Simulation summary

When Ag2AuS4TiTl in P-42m is calculated with r²SCAN, the computed energy gap is 1.4 eV.

When CaF2-type CrO2 is calculated with PBE0, the net spin moment is 0.7 μ_B/atom. Experimentally, CrO2 (P42/mnm) has a saturation moment per atom of 0.667 μB (0 K).

We ran PBEsol+D3 on CdCu2S2Se2Si in Fmm2 (at 0.5 GPa) and found that its mean atomic volume is 20 A^3/atom.

We ran PET-OMat-S (machine-learned potential) on HgZn3SSe3 in Cm and found that its bulk modulus is 54 GPa.